DFT results

SiSe2 (space group P21/c), interstitial Si by r²SCAN+rVV10 with HSE06 band edges -> zero phonon line (electron capture at charge +1) 2.16 eV, relaxation energy (electron capture at charge +1) 0.52 eV, mean phonon energy (electron capture at charge +1) 31 meV, lower bound on the Huang Rhys factor (electron capture at charge +1) 16.4, classical barrier to nonradiative capture (electron capture at charge +1) 1.31 eV, emission peak if radiative (electron capture at charge +1) 1.65 eV